First-principles data

* atomic Cl adsorbed on α-quartz SiO2(0001) with 9.7 geminal silanols per nm², coverage 0.70 per nm²: rev-vdW-DF2//r2SCAN+rVV10 (remark: the same calculation in r2SCAN+rVV10 missed its lab check) adsorption energy (negative if bound) -0.49 eV, adsorption energy (against half a free Cl2 molecule) 0.92 eV
* tricarbonyl(2,3-dimethylbutadiene)ruthenium adsorbed on Si(100)-(2×1), with one OH and one H on each dimer, and every OH on the same side of the row, not dissociated, surface concentration 0.85E14 cm-2: rev-vdW-DF2//r2SCAN+rVV10 (remark: not checked against measurements) adsorption energy (negative if bound) -0.63 eV